Calculated properties

r2SCAN+rVV10 run on Ir(111) (clean surface), surface Ir atom (bonded to H and 9 Ir, and to Si of the adsorbate; 0.2 Å above the adsorbate-free surface's top heavy atom) beside reacted SiH(NMe2)3 (split into C6H18N3Si (on Ir) and H (on Ir)), coverage 0.98 per nm² (remark: other products may be lower) finished: Ir–H bond length = 1.79 Å, smallest bond length d(Ir–Ir) = 2.74 Å, max. Ir-Ir bond distance = 2.83 Å, interatomic distance of the Ir-Si bond (substrate to adsorbate) = 2.31 Å